Compound  Method  Remark  Result
gas-phase reaction SnCl3(OtBu) → SnCl3 + OtBu  a collision-limit estimate on ωB97M-V//PBE0-D3(BJ)  not checked against measurements  log10 of an upper bound on the high-pressure rate constant in s⁻¹ at 200 °C -14.7; log10 of an upper bound on the high-pressure rate constant in s⁻¹ at 300 °C -8.7; log10 of an upper bound on the high-pressure rate constant in s⁻¹ at 400 °C -4.5
gas-phase reaction Ir(allyl)(CO)2 → Ir(CO)2 + allyl  a collision-limit estimate on r²SCAN-D4//PBE0-D3(BJ)  not checked against measurements; spin-orbit coupling is treated only roughly  log10 of an upper bound on the high-pressure rate constant in s⁻¹ at 200 °C -17.1; log10 of an upper bound on the high-pressure rate constant in s⁻¹ at 300 °C -10.8; log10 of an upper bound on the high-pressure rate constant in s⁻¹ at 400 °C -6.4
gas-phase reaction InHF2 → InHF + F  a collision-limit estimate on PBE0-D3(BJ)  not checked against measurements  log10 of an upper bound on the high-pressure rate constant in s⁻¹ at 200 °C -32.6; log10 of an upper bound on the high-pressure rate constant in s⁻¹ at 300 °C -23.9; log10 of an upper bound on the high-pressure rate constant in s⁻¹ at 400 °C -17.9
gas-phase reaction PBr → P + Br  a collision-limit estimate on CCSD(T)//PBE0-D3(BJ)  not checked against measurements  log10 of an upper bound on the high-pressure rate constant in s⁻¹ at 200 °C -13.3; log10 of an upper bound on the high-pressure rate constant in s⁻¹ at 300 °C -8.4; log10 of an upper bound on the high-pressure rate constant in s⁻¹ at 400 °C -5.0
gas-phase reaction BMe2Cl → BMe2 + Cl  a collision-limit estimate on ωB97M-V//PBE0-D3(BJ)  not checked against measurements  log10 of an upper bound on the high-pressure rate constant in s⁻¹ at 200 °C -40.9; log10 of an upper bound on the high-pressure rate constant in s⁻¹ at 300 °C -30.7; log10 of an upper bound on the high-pressure rate constant in s⁻¹ at 400 °C -23.5
gas-phase reaction WOCl4(PH3) → WOCl4 + PH3  a collision-limit estimate on ωB97M-V//PBE0-D3(BJ)  not checked against measurements; at the collision or kT/h limit  log10 of an upper bound on the high-pressure rate constant in s⁻¹ at 200 °C 13.0
gas-phase reaction NbCl5(NMe3) → NbCl5 + NMe3  a collision-limit estimate on ωB97M(2)//PBE0-D3(BJ)  not checked against measurements  log10 of an upper bound on the high-pressure rate constant in s⁻¹ at 200 °C 8.3; log10 of an upper bound on the high-pressure rate constant in s⁻¹ at 300 °C 10.2; log10 of an upper bound on the high-pressure rate constant in s⁻¹ at 400 °C 11.5
gas-phase reaction BH2(NMe2) → BH(NMe2) + H  a collision-limit estimate on ωB97M-V//PBE0-D3(BJ)  not checked against measurements  log10 of an upper bound on the high-pressure rate constant in s⁻¹ at 200 °C -32.5; log10 of an upper bound on the high-pressure rate constant in s⁻¹ at 300 °C -23.8; log10 of an upper bound on the high-pressure rate constant in s⁻¹ at 400 °C -17.7